DFT results

Crystal, Space group, System, Theory, Result
3R-ScCuO2, -, "+4.5% biaxial strain in the (11-20) plane, other dimensions held", r²SCAN, electron band mass 0.69 m_e
PN2F5, P1, -, PBEsol+D3, calculated bandgap energy 7.4 eV